{"compound": "YSH", "space_group": "P-6m2", "system": "-1.6% biaxial strain in the (11-20) plane", "method": "PBEsol on HSE06 bands + spin-orbit coupling", "spherically averaged electron mobility μn (300 K) [cm²/(V s)]": 310.8, "mean μe in the strained plane at 300 K [cm²/(V s)]": 287.5, "out-of-plane component of the electron mobility μn under in-plane strain (300 K) [cm²/(V s)]": 357.5, "orientation-averaged mobility of holes at 300 K [cm²/(V s)]": 395.3, "mean in-plane hole mobility at 300 K (plane of strain) [cm²/(V s)]": 335.8, "μh (300 K, perpendicular to the strained plane) [cm²/(V s)]": 514.3}
{"compound": "chalcopyrite-type ZnSiP₂", "system": "+1% (100) biaxial strain", "method": "PBEsol on HSE06 bands + spin-orbit coupling", "spherically averaged electron mobility μn (300 K) [cm²/(V s)]": 537.2, "mean μe in the strained plane at 300 K [cm²/(V s)]": 647.3, "out-of-plane component of the electron mobility μn under in-plane strain (300 K) [cm²/(V s)]": 317.0, "measured": "ZnSiP2 (I-42d): electron mobility 100 cm²/(V s) (n-type, 1e17-1e18 cm-3)"}